Formula & Case & Method & Remark & Initial-state Zn 1s binding-energy shift (relative to its element's mean in the defect-free film) [eV] & Initial-state Zn 1s binding-energy shift (relative to the same atom without the defect) [eV] \\
\hline
InGaZnO$_4$ in the amorphous state & Zn atom (bonded to 3 O and 1 H; to 4 O without the defect; 1.73 Å from the defect) at interstitial H (charge -1; as H on metal; nearest metals Zn at 1.7 Å, Zn at 1.7 Å, Zn at 2.6 Å, Zn at 2.8 Å and Zn at 3.3 Å) & DFT-r2SCAN & not checked against measurements; a learned potential made the glass; usually not the lowest form at this charge; includes a lasting rearrangement of the glass; without the cell's charged background, about 0.2 eV higher per unit of positive charge; with the core hole its sign may differ & 0.33 & 0.43 \\